First-principles data

Crystal  Space group  Theory  Result
Pd2TiTe6  C2/m  r2SCAN+rVV10  Pd 4d orbital occupancy per atom 9.1; palladium 4d band centre (filled states only, Fermi level at zero) -4.16 eV; Ti 3d orbital occupancy per atom 2.7; titanium 3d band centre (filled states only, Fermi level at zero) -2.45 eV; Te 5s orbital occupancy per atom 1.9; tellurium 5s band centre (filled states only, Fermi level at zero) -11.55 eV
K3CeBi3Se8  No. 166  r2SCAN+rVV10  shear modulus 19.1 GPa; Young's modulus of elasticity 47.9 GPa; transverse contraction ratio 0.25; mass per unit volume 5.29 g/cm^3; bulk modulus B 31.5 GPa; Ranganathan–Ostoja-Starzewski anisotropy index 0.94
Ba5Sn2As6  Pbam  r2SCAN+rVV10  minimum Sn–As interatomic distance 2.62 angstrom; minimum Ba–As interatomic distance 3.24 angstrom
Cs$_4$Mg$_3$H$_{10}$  No. 64  r2SCAN  VB1–VB2 splitting 0.00 eV